CaF$_{2}$ in Fm$\bar{3}$m, cubic, fluorite, sheared on the (001) plane in the [100] direction, all other stresses relaxed to zero by r2SCAN → Ca-F bond length (most elongated bond of this type) under a shear strain of 17.5% 2.475 angstrom, Ca-F bond length (most elongated bond of this type) under a shear strain of 21% 2.506 angstrom